Computed values

Crystal & Space group & Case & Theory & Remark & Result \\
\hline
wurtzite GaN & P63mc & Be on Ga's site next to a vacancy of Ga, charge -1, spin 3/2, about C1 symmetry, nucleus: Be with 4 N at 1.76 to 1.82 Å, part of the defect, 1.76 Å from the atom with the most spin & HSE06 & - & isotropic ⁹Be hyperfine coupling a 1.47 MHz; axial ⁹Be hyperfine coupling b (A∥ = a + 2b) -0.39 MHz; quadrupole coupling eQVzz/h of ⁹Be -0.14 MHz; net spin on the atom (in its Voronoi cell) -0.004 electrons; net s spin on the atom (in its PAW sphere) -0.003 electrons; net p spin on the atom (in its PAW sphere) -0.007 electrons \\
Y–Si co-doped polar o-phase ZrO$_2$ (Pca2_1) with Y on 12.5% and Si on 6.25% of cation sites, compensated by vacancies on 3.12% of O sites & - & σ = 0, single SQS configuration, Zr$_{26}$Y$_4$Si$_2$O$_{62}$ & LDA & the polar phase is strongly distorted & mean static permittivity (at fixed strain) 31.6; static permittivity along the long axis a (at fixed strain) 21.8; static permittivity along b (at fixed strain) 27.4; static permittivity along the polar axis c (at fixed strain) 45.5 \\
CuAu-I ordered InGaAs2 & P-4m2 & Zn on Ga's site next to interstitial H, In and Ga in alternate (001) planes (the real alloy is mostly random), charge 0 & r2SCAN & such values missed their lab check, which had only other elements; one k-point can split like atoms by about 0.3 eV & initial-state Ga 2p binding-energy shift from the perfect crystal (one atom 3.9 Å from the defect's centre) -0.05 eV; initial-state In 3d binding-energy shift from the perfect crystal (mean over 2 atoms 4.0 Å from the defect's centre) 0.07 eV; initial-state In 3d binding-energy shift from the perfect crystal (mean over 2 atoms 4.3 Å from the defect's centre) -0.03 eV; initial-state In 3d binding-energy shift from the perfect crystal (mean over 2 atoms 4.5 Å from the defect's centre) -0.05 eV; initial-state Ga 2p binding-energy shift from the perfect crystal (one atom 4.6 Å from the defect's centre) -0.12 eV \\
SiO$_2$/Si(001) (model 3) & - & O atom (bonded to 2 Si at 1.60 Å with an angle of 156°; 2.9 Å from the defect's centre; 4.6 Å into the amorphous SiO2 from the other interface) at an O dangling bond (backed by one Si) with F in place of the O (charge 0; 5.4 Å into the amorphous SiO2 from the interface) in a stack & PBEsol ΔSCF on HSE06 geometries & atoms' shifts narrowly missed their lab check; one small model of the interface & core-level O 1s binding-energy shift (relative to the same atom without the defect) -0.37 eV; initial-state part of the O 1s shift (relative to the same atom without the defect) -0.49 eV; final-state (screening) part of the O 1s shift (relative to the same atom without the defect) 0.12 eV \\
m-zirconia & - & La substitutional on Zr (La$_{Zr}$), spin-polarized, total moment 1 μB at charge state 0 and 0 μB at charge state -1 & HISS & the same atoms are lower as another defect & mass-weighted displacement ΔQ between the charge states (0/-1) 2.95 amu^½ Å; largest displacement of an atom between the charge states (0/-1) 0.29 Å \\
added fluorine atom in amorphous Ta$_{50}$C$_{25}$N$_{25}$ & - & in one cell, at the highest saddle of the easiest endless path, with nearby atoms Ta 2.10, Ta 2.16, N 2.23, N 2.25, Ta 2.40, Ta 2.57 Å away, without zero-point energy & r2SCAN & not checked against measurements; a site's energy may be too low, if the glass itself settled; a most stable site has a host atom moved to another place, and a lower one may have been missed; an unconverged hop may be higher; for H in metallic glasses such barriers are mostly above the measured ones; a learned potential made the glass & activation energy of diffusion 3.01 eV \\
beta-gallium oxide & C2/m & Li substitutional on Ga (Li$_{Ga}$), charge 0, spin 1, on the Ga site with 4 O at a mean 1.84 Å, about C1 symmetry, nucleus: Ga with 6 O at 1.93 to 2.06 Å, 2.02 Å from the atom with the most spin, mean of 2 alike & PBEsol on HSE06 geometries & the isotropic part lacks core polarization & isotropic ⁶⁹Ga hyperfine coupling a -35.1 MHz; axial ⁶⁹Ga hyperfine coupling b (A∥ = a + 2b) -0.35 MHz \\
surface reaction CH$_3$CH(CH$_2$)O_ads → CH$_3$CHCH$_2$_ads + O_ads on Ti$_5$Si$_3$(0001), Si/Ti termination & - & - & r²SCAN+rVV10//rev-vdW-DF2 & the same calculation in rev-vdW-DF2 missed its lab check; run without spin, with rev-vdW-DF2's change with spin added; the program warned about an electronic state; no saddle, as the path falls straight to the products & energy of the proposed path's top above the adsorbed reactant 0.01 eV \\
reaction Si2Cl6* → 2 SiCl3* on Ni-terminated δ-Ni2Si(100) (axes b < a < c) precovered with 1.9 PF3 per nm² & - & surface cell area 1.05 nm² & r²SCAN+rVV10//rev-vdW-DF2 & the same calculation in rev-vdW-DF2 missed its lab check on clean surfaces' barriers; close to its periodic image, so may depend on the cell's size; only an estimate, as no saddle converged; the clean surface's value is doubtful & energy of the transition state less that on the clean surface, both relative to the gas 0.11 eV \\
the gas-phase ligand exchange Rh(EtCp)(chd) + AlCl3 → Rh(chd)Cl + Al(EtCp)Cl2 & - & chd: 1,3-cyclohexadiene & PBE0-D3(BJ)//ωB97X-D3(BJ) & not checked against measurements & transition-state enthalpy at 298 K (relative to the separated reactants, singlet path, step 1 of 2) -24.6 kJ/mol \\
amorphous In-Ga-Zn oxide (In:Ga:Zn = 1:1:2) & - & O atom (neighbours Ga at 1.82 Å (which has 3 O), Zn at 1.96 Å (4 O), In at 2.02 Å (4 O); 2.8 Å from the defect) at an O vacancy with one H 2.2 Å away (charge 0; as H on metal; the missing O was bonded to 2 Ga and 1 Zn; the metals nearest to the vacant site are Ga at 1.9 Å, Zn at 2.5 Å, Ga at 2.7 Å, Zn at 3.1 Å and Zn at 3.2 Å) & r2SCAN & a learned potential made the glass; this form is never the stable one in HSE06 & net s spin on the atom (in its PAW sphere) 0.005 electrons; net p spin on the atom (in its PAW sphere) 0.049 electrons \\
orthorhombic Hf0.5Zr0.5O2(100) on amorphous SiO2 & - & Hf atom (bonded to 6 O at 2.08 to 2.19 Å; 2.2 Å from the defect's centre; 3.5 Å into the orthorhombic Hf0.5Zr0.5O2 from the interface) at an O vacancy (charge +1; spin moment 1 μB; 4.5 Å into the orthorhombic Hf0.5Zr0.5O2 from the interface) in a stack & HSE06 ΔSCF & atoms' shifts narrowly missed their lab check; one small model of the interface; the alloy is an ordered stand-in; the mean of any spin-split line; the frozen core made Hf's shifts 21% too large in test molecules & core-level Hf 4f binding-energy shift (relative to the same atom without the defect) -0.17 eV \\
amorphous InGaZnO4 & - & reaction In-O + NH3 → In-NH2 + H-O of one molecule with one In-O bond, at one 2.12 Å bond picked for a low transition state, with the attacked In bonded to 6 O, and the leaving O to 1 Zn and 2 In at angles of 116° and 138° to the bond & rev-vdW-DF2 on r²SCAN+rVV10 geometries & not checked against measurements; a learned potential made the glass; other bonds change too; the search is unsure in glasses with a metal & energy of the molecule beside the bond before it reacts (relative to the free gas and the empty glass) 0.57 eV \\
wurtzite AlN & P63mc & Hf on Al's site next to Zr on Al's site, charge -1, spin 1/2, about Cs symmetry, nucleus: Zr with 5 N at 2.11 to 2.67 Å, part of the defect and with the most spin & DD-PBE0 on HSE06 geometries & not checked against measurements; the sign means little, as η is near 1 & quadrupole coupling eQVzz/h of ⁹¹Zr 26.9 MHz \\
gas-phase abstraction Rh(MeCp)(chd) + Br → Rh(cyclo[CH2CHCHCHCHCH])(MeCp) + HBr & - & chd: 1,3-cyclohexadiene & transition-state theory with Eckart tunneling on PBE0-D3(BJ)//ωB97X-D3(BJ) & not checked against measurements; overstated, as the saddle lies below the reactants & log10 of the rate constant in cm³ molecule⁻¹ s⁻¹ (100 °C, high-pressure limit) -9.6; log10 of the rate constant in cm³ molecule⁻¹ s⁻¹ (200 °C, high-pressure limit) -9.5; log10 of the rate constant in cm³ molecule⁻¹ s⁻¹ (300 °C, high-pressure limit) -9.5; log10 of the rate constant in cm³ molecule⁻¹ s⁻¹ (400 °C, high-pressure limit) -9.7 \\
gaseous BMe2I & - & name: iododimethylborane & G0W0@ωB97X-D3(BJ)//ωB97X-D3(BJ) & - & binding energy of occupied level 1 (counted from the highest, with levels of like energy grouped) 9.5 eV; binding energy of occupied level 2 (counted from the highest, with levels of like energy grouped) 9.9 eV; binding energy of occupied level 3 (counted from the highest, with levels of like energy grouped) 11.1 eV; binding energy of occupied level 4 (counted from the highest, with levels of like energy grouped) 12.3 eV; binding energy of occupied level 5 (counted from the highest, with levels of like energy grouped) 14.1 eV; binding energy of occupied level 6 (counted from the highest, with levels of like energy grouped) 14.4 eV \\
Al$_{0.67}$Sc$_{0.33}$N (wurtzite), Y content 16.7% of cation sites & - & (0001) film, ε$_{xx}$ = ε$_{yy}$ = +1%, single SQS cell (Al$_{24}$Sc$_{16}$Y$_8$N$_{48}$), lowest unconstrained switching pathway found, 48 f.u. switched & HSE06 on r²SCAN+rVV10 geometries & - & calculated band gap (at the transition state) 3.2 eV \\
ZnO (zinc oxide) & - & Te substitutional on O (Te$_{O}$), spin-polarized, total moment 1 μB at charge state +1 and 0 μB at charge state 0 & HISS + one-dimensional multiphonon theory with HSE06 coupling & other routes probably dominate; such values missed their lab check badly, and real capture can be far faster & direct multiphonon capture cross-section at 300 K (electron capture at charge +1) 7.6e-24 cm² \\
the aqueous cleavage of the Si-O bond of Si(OH)2F-OSiH3 (a cluster model of SiO2) by H3PO4 & - & 4 further explicit waters, etchant at 1 mol/L, associative path & ωB97M-V/SMD//B3LYP-D4 & this method missed its lab check & electronic energy of the reactant complex relative to the separated reactants -54.1 kJ/mol; electronic energy of the first transition state relative to the separated reactants (Si-O forms) -30.2 kJ/mol; electronic energy of the intermediate relative to the separated reactants (adduct) -47.2 kJ/mol; electronic energy of the second transition state relative to the separated reactants (Si-O breaks and H transfer) -6.7 kJ/mol; electronic energy of the product complex relative to the separated reactants -26.8 kJ/mol \\
dissociation step *CCCH$_2$CC(O)O → *CCH$_2$CC(O)O + *C on the (100) facet of Ir & - & - & rev-vdW-DF2 & this method missed its lab check & activation barrier from the adsorbed reactant 0.83 eV \\
Si$_3$N$_4$ on the polar planes of Al$_{0.25}$Ga$_{0.75}$N & - & Al atom (bonded to 1 H at 1.76 Å and 4 N at 1.93 to 1.98 Å; bonded to the added H; 5.8 Å into the Al0.25Ga0.75N from the interface at the metal face (0001) of Al0.25Ga0.75N) at interstitial H (charge -1; 5.1 Å into the Al0.25Ga0.75N from the interface at the metal face (0001) of Al0.25Ga0.75N) in a stack & HSE06 & one small model of the interface & intrinsic-atomic-orbital (IAO) charge of Al (ground state) 1.02 e \\
TiC & Fm-3m & interstitial I, most stable site, I takes a site of C and pushes that atom out, I next to 6 Ti and 13 C, host C displaced off the lattice sites & r2SCAN & rough, from a coarse k-mesh & relaxation volume 29.6 Å³ \\
4H-silicon carbide & - & As–B defect pair (As$_{Si}$–B$_{C}$), ground-state structure at each charge state q & r2SCAN & not checked against measurements & relaxation volume (charge 0) 6.9 Å³; slope of the formation energy with tensile biaxial strain in the (001) plane (charge 0) -175 meV/%; slope of the formation energy with tensile strain under uniaxial stress along [100] (charge 0, minimum over orientations) -74 meV/%; slope of the formation energy with tensile strain under uniaxial stress along [100] (charge 0, maximum over orientations) -68 meV/% \\
sinoite (disilicon dinitride oxide) & - & C substitutional on N (C$_{N}$), spin-polarized, total moment 0 μB at charge state +1 and 1 μB at charge state 0 & r2SCAN & a lower electronic state was found; one charge would lose its carrier to a band; such energies were too low in their lab check & vertical emission energy if radiative (electron capture at charge +1) 5.42 eV; vertical photoionization energy (hole release from charge +1) 0.21 eV \\